DFT results

compound, space group, case, method, result
Pd₂Ni₃In₂, No. 12, -, MACE-MPA-0 (machine-learned potential), incompressibility 130 GPa
Ba₃ZrTi₂O₉, No. 38, +0.5% equibiaxial strain in (001), DFT-PBEsol, longest Ti bond length in the first coordination shell 2.042 Å; ε⊥ (normal to the (001) plane) -0.313 %